Calculated properties

Within HSE06, substitutional Ba on the Hf site (Ba_{Hf}) in CdI2-type HfS₂ (with the pure elements as reservoirs) (remark: a hybrid suits this metal reservoir poorly; not checked against measurements) is found to have a formation energy (E_F = E_g/2) of 3.38 eV, an energetically most favorable charge state, Fermi level halfway between VBM and CBM of 0.00 e, a formation energy at the VBM for charge state +2 of 1.97 eV and a formation energy at the VBM for charge state 0 of 3.38 eV.
Within HSE06, substitutional Rh on the In site (Rh_{In}) in wurtzite InN in P6₃mc (with the pure elements as reservoirs) (remark: an unsure finite-size correction; a hybrid suits this metal reservoir poorly; not checked against measurements) is found to have a formation energy (E_F = E_g/2) of 1.70 eV, an energetically most favorable charge state, Fermi level halfway between VBM and CBM of 2 e and a formation energy at the VBM for charge state +2 of 1.02 eV.